Simulation summary

fluorinated bixbyite In2O3(111), with 10.1 F per nm², recoil ejection of InF from the surface, outward-normal kick to the whole InF group incl. shared ligands, 2 In-O, 3 In-F and 1 F-In bonds to the surface, In 1.32 Å below the highest atom, 1.78 nm² cell, 0 K, one trajectory, 11.77 eV recoil; r2SCAN molecular dynamics; increase in potential energy at t = 14.14 fs: 1.26 eV; increase in potential energy at t = 26.03 fs: 2.38 eV; increase in potential energy at t = 41.62 fs: 3.76 eV; increase in potential energy at t = 57.14 fs: 4.63 eV; increase in potential energy at t = 75.17 fs: 5.52 eV; increase in potential energy at t = 95.58 fs: 6.20 eV
elementary step H2O* → OH* + H* on Mo(321) precovered with 2.4 cyclopentadienyl groups per nm², in-plane cell area 1.67 nm²; rev-vdW-DF2 (remark: this method missed its lab check on clean surfaces' barriers; the layer has a lower arrangement that the search missed; any barrier to entering the layer is left out); apparent activation energy relative to the gas-phase reactant: -0.23 eV
amorphous Ga-Zn oxide (Ga:Zn = 1:5), Zn atom (bonded to 4 O; 2.75 Å from the defect) at an O vacancy holding one H (charge +1; as H on metal; the missing O was bonded to 1 Ga and 2 Zn; nearest metals Zn at 1.7 Å, Zn at 1.9 Å, Ga at 2.4 Å, Zn at 2.8 Å and Zn at 2.8 Å); r²SCAN (remark: such values missed their lab check; a learned potential made the glass); ⁶⁷Zn quadrupole coupling constant (C_Q): -14.6 MHz; electric field gradient asymmetry parameter: 0.63
the aqueous cleavage of the Ge-Si bond of GeH(SiH3)(OH)-SiH3 (a cluster model of SiGe) by HF2⁻ with NH4⁺, 3 further explicit waters, etchant at 1 mol/L, its parts already together, direct path with no adduct; r2SCAN-D4/SMD//B3LYP-D4 (remark: this method missed its lab check); ΔGRC relative to isolated reactants (T = 25 °C): 20.9 kJ/mol; G(TS) − G(separated reactants) for Ge–F bond making, Ge–Si bond breaking and 2 H transfers at 25 °C: 133.4 kJ/mol; Gibbs free energy of the product complex relative to the separated reactants at 25 °C: -8.4 kJ/mol
decomposition of Ni(CO)4* to Ni(CO)3* + CO* on the (111) face of NiSi terminated by both nickel and silicon and carrying 7.8 Ni adatoms per square nanometer, in-plane cell area 1.16 nm²; harmonic transition-state theory on RPBE//rev-vdW-DF2 (remark: an adsorbed state may be short-lived; it may split as it lands; the saddle is mainly another motion than the bond's breaking; may be too fast, as any rise to the separated fragments isn't counted); 200 °C forward rate constant, log10(k/s⁻¹): 11.6; 300 °C forward rate constant, log10(k/s⁻¹): 11.7; 400 °C forward rate constant, log10(k/s⁻¹): 11.8
fourth transition state in the aqueous cleavage of the Ti-O bond of TiF3-OSi(OH)3 (a cluster model of a silicate of Ti) by H2O2 (keeping its O-O bond), 3 further explicit waters, etchant at 1 mol/L, a path on which the metal first binds the new group; at this point: H transfer; ωB97M-V/SMD//B3LYP-D4; Ti-O Wiberg bond order (bond to the leaving group): 0.29; IAO charge on the central Ti atom: 1.61 e; IAO charge on the leaving O: -0.88 e
a-In-Zn-O (cation ratio In:Zn = 2:1), O atom (bonded to 3 In and 1 Zn; 3.35 Å from the defect) at an O vacancy (charge +2; the missing O was bonded to 2 In and 1 Zn; nearest metals In at 2.4 Å, Zn at 2.6 Å, In at 2.8 Å, In at 3.0 Å and In at 3.1 Å); r²SCAN (remark: such values missed their lab check; a learned potential made the glass; the sign means little, as η is near 1); ¹⁷O quadrupolar coupling constant C_Q: 3.49 MHz; electric field gradient asymmetry parameter: 0.92
adsorbate-free GaSb(110), reaction SiH4(g) → SiH3* + H* (dissociative adsorption; SiH3 goes to the Ga atom and H to the Sb atom) at two bonded surface atoms (bare Ga and bare Sb), A = 1.58 nm² per surface cell; RPBE//r2SCAN+rVV10 (remark: not checked against measurements); energy of adsorption before reaction, with negative values for bound states: 0.12 eV; ΔE_rxn from the separated reactants to the product: 0.70 eV; product energy referenced to the separated reactants, at the energetically preferred site found: 0.13 eV
a-InGaZnO (In:Ga:Zn = 1:1:4), Ga atom (neighbours O at 1.86, 1.87 and 1.89 Å; nearest metal Zn at 2.90 Å; 1.8 Å from the defect) with the most spin in its sphere at an O vacancy holding one H (charge 0; as H on metal; the missing O was bonded to 1 Ga and 2 Zn; nearest metals Zn at 1.7 Å, Ga at 1.8 Å, Zn at 2.1 Å, Zn at 3.1 Å and Zn at 3.2 Å); HSE06 on r2SCAN geometries (remark: a learned potential made the glass; it may ionize in a larger cell; this form is never the stable one in HSE06); atomic s spin population ρs in the PAW sphere: 0.146 electrons; p-orbital spin population in the atom's PAW sphere: 0.118 electrons; d contribution to the atomic spin moment inside the PAW sphere: 0.005 electrons
Si40C44H60 model of a-SiC:H at 42 at% H, reaction Si-C + CH3OH → Si-OCH3 + H-C of one molecule with one Si-C bond, lowest-lying among such bonds considered; r2SCAN+rVV10 (remark: barely checked against measurements; the glass is a bond-switching model; probably about 0.2 eV too low, to judge by coupled cluster on molecules; the attacked bond doesn't fully break); transition state energy ETS (referenced to the free gas and pristine glass): 1.10 eV
a-Ga-Zn-O (cation ratio Ga:Zn = 2:1), Ga atom (bonded to 4 O; 3.55 Å from the defect) at an O vacancy holding two H (charge +2; as one H on metal and a hydroxyl; the missing O was bonded to 2 Ga and 1 Zn; nearest metals Ga at 1.7 Å, Zn at 2.0 Å, Ga at 2.5 Å, Zn at 2.9 Å and Ga at 3.1 Å); r²SCAN (remark: such values missed their lab check; a learned potential made the glass; includes a lasting rearrangement of the glass); ⁷¹Ga quadrupole coupling constant (C_Q): 9.9 MHz; electric field gradient asymmetry parameter: 0.59
monolayer-H-terminated 4H-SiC(000-1), one H per surface C atom, after adsorbing 1.0 O per nm², surface area of 0.98 nm² per cell; HSE06//r2SCAN+rVV10 (remark: a rebuilt layer, which a real surface needn't reach; on the hexagonally stacked one of this polytype's two terraces; r2SCAN+rVV10 missed its lab check on level shifts); modification-induced vacuum level shift, measured against the potential deep inside the slab: 0.42 eV
RhSi in Pnma, C trapped at a vacancy of Si, C next to 5 Rh, including the vacancy's formation, C taken from CH4 with release of H2, removed Si referred to the pure element; RPBE on rescaled r2SCAN geometries (remark: not checked against measurements); solution energy E_sol excluding zero-point energy: 5.46 eV; zero-point-corrected dissolution energy (zero-point term from r²SCAN): 4.88 eV
MoO2Br2 adsorbed on a silicon-terminated Mo3Si(110) slab precovered with 16.3 oxygen atoms per nm², in-plane cell area 1.35 nm²; rev-vdW-DF2 (remark: the surface itself rearranges; the layer rearranges into a lower form than its reference; it may split as it lands; the layer has a lower arrangement that the search missed; the search may have missed a lower arrangement of the layer; may include a further rebuilding of the surface); d_min(O–Si), adsorbate O to surface Si: 1.63 Å; max. Mo-Br bond length (adsorbate): 2.39 Å; max. Mo-O bond length (adsorbate): 1.88 Å
gas-phase ligand-exchange reaction Ti(CH3)Cl3 + Al(C2H5)3 → Ti(C2H5)(CH3)Cl2 + Al(C2H5)2Cl; PW6B95-D3(BJ)//ωB97X-D3(BJ) (remark: not checked against measurements; DFT didn't confirm the whole path; a lower saddle may exist); 298 K enthalpy of the transition structure for elementary step 1 of 2 on the singlet PES relative to infinitely separated reactants: -34.0 kJ/mol
Pca2₁ HfO2 with La on 12.5% and Mo on 6.25% of the cation sites, zero stress, single Hf26La4Mo2O64 SQS, single domain, axis 1 ∥ long axis, axis 3 ∥ P (fluorite reference); PBEsol (remark: not checked against measurements); elastic stiffness C11: 269 GPa; elastic stiffness C22: 330 GPa; elastic stiffness C33: 332 GPa; elastic stiffness C23: 124 GPa; elastic stiffness C13: 93 GPa; elastic stiffness C12: 116 GPa